{"formula": "orthopyroxene InLiGe2O6", "case": "gap: G0W0", "xc": "the Bethe-Salpeter equation (on r2SCAN's bands)", "lowest singlet exciton binding energy from the Bethe–Salpeter equation [eV]": 0.440}
{"formula": "orthorhombic perovskite ScYO3", "case": "gap: G0W0", "xc": "the Bethe-Salpeter equation (on r2SCAN's bands)", "lowest singlet exciton binding energy from the Bethe–Salpeter equation [eV]": 0.755, "energy of the first bright exciton relative to the lowest singlet exciton [meV]": 0.000, "E(first non-dark singlet) − E(S_1) [meV]": 0.000, "total oscillator strength f_tot of the first bright exciton [per nm³]": 1.35, "oscillator strength f of the lowest-energy bright exciton, maximized over light polarization [per nm³]": 4.1, "singlet–triplet energy gap ΔE_ST [meV]": 55.8}
{"formula": "Hf3SiO8", "sg": "P-43m, #215", "xc": "the Bethe-Salpeter equation (on r2SCAN's bands)", "lowest singlet exciton binding energy from the Bethe–Salpeter equation [eV]": 0.839, "singlet–triplet energy gap ΔE_ST [meV]": 32.2, "oscillator strength f of the lowest-energy bright exciton, maximized over light polarization [per nm³]": 0.2, "total oscillator strength f_tot of the first bright exciton [per nm³]": 0.25, "E(first non-dark singlet) − E(S_1) [meV]": 28, "energy of the first bright exciton relative to the lowest singlet exciton [meV]": 28}
{"formula": "NaCl-type RbI", "xc": "the Bethe-Salpeter equation (on r2SCAN's bands)", "lowest singlet exciton binding energy from the Bethe–Salpeter equation [eV]": 0.752, "energy of the first bright exciton relative to the lowest singlet exciton [meV]": 0.000, "E(first non-dark singlet) − E(S_1) [meV]": 0.000, "total oscillator strength f_tot of the first bright exciton [per nm³]": 7.82, "oscillator strength f of the lowest-energy bright exciton, maximized over light polarization [per nm³]": 7.8, "singlet–triplet energy gap ΔE_ST [meV]": 174.8, "observed": "exciton binding energy = 0.5 eV (from Wannier series, n=1 and 2 lines, optical exciton series)"}
{"formula": "ZnSr2S3", "sg": "Pnma, #62", "xc": "the Bethe-Salpeter equation (on r2SCAN's bands)", "lowest singlet exciton binding energy from the Bethe–Salpeter equation [eV]": 0.206, "E(first non-dark singlet) − E(S_1) [meV]": 150}
{"formula": "n = 3 Ruddlesden–Popper Ti3Sr4O10", "xc": "the Bethe-Salpeter equation (on r2SCAN's bands)", "lowest singlet exciton binding energy from the Bethe–Salpeter equation [eV]": 0.306, "singlet–triplet energy gap ΔE_ST [meV]": 12.6, "oscillator strength f of the lowest-energy bright exciton, maximized over light polarization [per nm³]": 0.4, "total oscillator strength f_tot of the first bright exciton [per nm³]": 0.30, "E(first non-dark singlet) − E(S_1) [meV]": 0.000, "energy of the first bright exciton relative to the lowest singlet exciton [meV]": 0.000}
{"formula": "SnSr2O4", "sg": "Cmce, #64", "xc": "the Bethe-Salpeter equation (on r2SCAN's bands)", "lowest singlet exciton binding energy from the Bethe–Salpeter equation [eV]": 0.432, "singlet–triplet energy gap ΔE_ST [meV]": 90.1, "oscillator strength f of the lowest-energy bright exciton, maximized over light polarization [per nm³]": 2.0, "total oscillator strength f_tot of the first bright exciton [per nm³]": 0.66, "E(first non-dark singlet) − E(S_1) [meV]": 165, "energy of the first bright exciton relative to the lowest singlet exciton [meV]": 165}
{"formula": "Ga2CaO4", "sg": "P2_1, #4", "case": "gap: G0W0", "xc": "the Bethe-Salpeter equation (on r2SCAN's bands)", "lowest singlet exciton binding energy from the Bethe–Salpeter equation [eV]": 0.478, "energy of the first bright exciton relative to the lowest singlet exciton [meV]": 0.000, "E(first non-dark singlet) − E(S_1) [meV]": 0.000, "total oscillator strength f_tot of the first bright exciton [per nm³]": 0.63, "oscillator strength f of the lowest-energy bright exciton, maximized over light polarization [per nm³]": 1.9, "singlet–triplet energy gap ΔE_ST [meV]": 97.1}
{"formula": "TiHf3O8", "sg": "I-42m, #121", "xc": "the Bethe-Salpeter equation (on r2SCAN's bands)", "lowest singlet exciton binding energy from the Bethe–Salpeter equation [eV]": 0.878, "singlet–triplet energy gap ΔE_ST [meV]": 122.3, "E(first non-dark singlet) − E(S_1) [meV]": 0.000, "energy of the first bright exciton relative to the lowest singlet exciton [meV]": 0.000}
{"formula": "Al2CaO4", "sg": "P2_1/m, #11", "xc": "the Bethe-Salpeter equation (on r2SCAN's bands)", "lowest singlet exciton binding energy from the Bethe–Salpeter equation [eV]": 0.961, "singlet–triplet energy gap ΔE_ST [meV]": 54.2, "oscillator strength f of the lowest-energy bright exciton, maximized over light polarization [per nm³]": 1.8, "total oscillator strength f_tot of the first bright exciton [per nm³]": 0.61, "E(first non-dark singlet) − E(S_1) [meV]": 106, "energy of the first bright exciton relative to the lowest singlet exciton [meV]": 106}
{"formula": "CeZr2GeO8", "sg": "I-42m", "xc": "the Bethe-Salpeter equation (on r2SCAN's bands)", "lowest singlet exciton binding energy from the Bethe–Salpeter equation [eV]": 0.760, "singlet–triplet energy gap ΔE_ST [meV]": 72.3, "oscillator strength f of the lowest-energy bright exciton, maximized over light polarization [per nm³]": 0.9, "total oscillator strength f_tot of the first bright exciton [per nm³]": 0.57, "E(first non-dark singlet) − E(S_1) [meV]": 0.000, "energy of the first bright exciton relative to the lowest singlet exciton [meV]": 66}
{"formula": "Ti4CaO9", "sg": "P4/n, #85", "xc": "the Bethe-Salpeter equation (on r2SCAN's bands)", "lowest singlet exciton binding energy from the Bethe–Salpeter equation [eV]": 0.978, "singlet–triplet energy gap ΔE_ST [meV]": 108.6, "oscillator strength f of the lowest-energy bright exciton, maximized over light polarization [per nm³]": 0.41, "total oscillator strength f_tot of the first bright exciton [per nm³]": 0.27, "E(first non-dark singlet) − E(S_1) [meV]": 7, "energy of the first bright exciton relative to the lowest singlet exciton [meV]": 7}